First-principles data

Compound & Case & Functional & Remark & Isotropic component of the ¹⁷⁷Hf hyperfine tensor [MHz] & ¹⁷⁷Hf dipolar HFC A$_{dip}$ (A∥ = A$_{iso}$ + 2A_dip) [MHz] \\
\hline
monoclinic HfO$_2$ & Hf-site Y, charge 0, spin 1/2, about C1 symmetry, nucleus: Hf with 7 O at 2.04 to 2.22 Å, 2.14 Å from the atom with the most spin, mean of 2 alike & PBEsol on HSE06 geometries & a lower, rearranged state exists; the isotropic part lacks core polarization & -12.1 & -0.34 \\